First-principles data

SrCaAlTaO6 (space group F-43m) | r²SCAN | enthalpy of formation: -3.34 eV/atom
HfFeS2 (space group P-31m) | r²SCAN (remark: not the ground state) | magnetic moment: 0.61 μB per atom
ZnAl2SiN4 (space group I-42m) | HSE06 | atomic volume: 10.3 Å^3/atom
HfVAl2 (space group P4/mmm) | HSE06 | enthalpy of formation: -0.27 eV/atom
NiCu (space group P-6m2) | SCAN | N(E) within ~0.2 eV of E_F: 0.818 states/eV per atom | average v_F: 3.613 10⁵ m/s
orthorhombic Cu1 V5 (space group Cmmm, orthorhombic) | PET-MAD-S 1.6 (machine-learned potential) | atomic volume: 12.9 Å^3/atom
monoclinic Bi2 S2 Sb2 Se3 Te1 (space group Cm, monoclinic) | HSE06+D3(BJ) | calculated E_gap: 0.17 eV
rhombohedral Al2 As3 Bi1 In2 (space group R3m, rhombohedral) | rev-vdW-DF2 | atomic volume: 28.3 Å^3/atom